DFT results

## FePt3Ni12 (space group P4/mmm, No. 123), on the lattice of FeCo3Ni12
v2-sregTM results
magnetic moment: 0.7 μB/atom

## β-Zn2V2O7 (space group C2/m, No. 12)
LDA (VWN) results
harmonic average of the effective mass of holes over crystal directions: 1.859 m_e

## MnCo15 (space group Pm-3m, No. 221)
DFT-PBEsol results
calculated band gap Eg: 0.0 eV

## LaNiO6Cl (space group P312, No. 149)
HISS results
remark: not the ground state
calculated band gap Eg: 4.8 eV

## W2CrMn (space group Fm-3m), on the lattice of Nb2CrMn
DFT-r2SCAN results
Debye temperature from elastic wave velocities: 348.2 K

## MnFe4Co15 (space group P4/mmm, No. 123)
MEAM (force field) results
volume: 11 Å³/atom

## MnGe3S4 (space group Pmmm, No. 47)
DFT-PBEsol results
remark: not the ground state
volumetric mass density: 4.531 g cm⁻³
average distance from each atom to its closest neighbor: 2.605 Å
unit cell dimension a: 3.723 Å
cell parameter along the b axis: 5.283 Å
length of lattice vector c: 7.473 Å
average of the 6 shortest interatomic distances from the Mn site: 2.589 Å

## VHfTaSe6 (space group R3, No. 146)
rev-vdW-DF2 results
magnetic moment: 0.2 μB/atom

## RuRhCo2Al4 (space group I4/mmm), +0.75% biaxial strain in the (001) plane
DFT (LDA) results
calculated band gap Eg: 0.0 eV

## TlHCl2 (space group P21/m, No. 11)
rev-vdW-DF2 results
remark: doubtful
harmonic average of the effective mass of holes over crystal directions: 0.978 m_e

## LiAgSn2Te2F2 (space group P-4m2)
DFT-r2SCAN results
harmonic average of the effective mass of holes over crystal directions: 0.612 m_e

## Re2CrMn3 (space group R-3m)
PET-OMat-S (machine-learned potential) results
elastic stiffness c44: 121.5 GPa
Poisson's ratio (Hill): 0.312
polycrystalline longitudinal sound velocity: 5.811 km/s
polycrystalline shear wave velocity: 3.035 km/s
Debye temperature from elastic wave velocities: 440.2 K

## Zn2SbTi3O8 (space group R-3m, No. 166)
DFT-r2SCAN results
volumetric mass density: 5.407 g cm⁻³
average distance from each atom to its closest neighbor: 2.029 Å
unit cell dimension a: 5.858 Å
length of lattice vector c: 16.25 Å
average of the 6 shortest interatomic distances from the Ti site: 2.054 Å

## HNiOCl (space group Cm, No. 8), spins up-up-down
M06-SX results
calculated band gap Eg: 5.4 eV

## PbGe2SSe2 (space group Imm2, No. 44), at 2 GPa
r2SCANh results
calculated band gap Eg: 0.6 eV

## In3BN4 (space group P-6m2, No. 187)
DFT-r2SCAN results
volume: 13 Å³/atom

## Sn2VSe4Te2 (space group P3m1)
r2SCAN+rVV10 results
volume: 26 Å³/atom

## Ca2AuO2Cl (space group R-3m, No. 166), +2% biaxial strain in the (0001) plane, other dimensions held
rSCAN results
E(ε) − E(0): 6.768 meV per atom
mean in-plane stress σ∥ (positive = tensile): 2.907 GPa

## PbTiAs2O8 (space group C2/m), +4.5% biaxial strain in the (010) plane, other dimensions held
DFT-HSE06 results
average distance from each atom to its closest neighbor: 1.787 Å
shortest O–neighbor distance in the first coordination shell: 1.666 Å
maximum first-shell bond length around oxygen: 1.883 Å

## LiCrSe2 (space group R-3m, No. 166)
WC results
calculated band gap Eg: 0.8 eV

## CuCr5Se8 (space group F-43m, No. 216)
AM05 results
magnetic moment: 1.1 μB/atom

## K2HgGeSe4 (space group I-42m, No. 121)
DFT-PBEsol results
calculated direct band gap: 1.469 eV

## Mg2Hf2Mn (space group I4/mmm)
DFT-r2SCAN results
volume: 20 Å³/atom

## Li2TaBiSe6 (space group R-3, No. 148)
PET-OMat-S (machine-learned potential) results
remark: without LO-TO splitting
highest phonon wavenumber at q = 0 (without LO–TO splitting): 290 cm^-1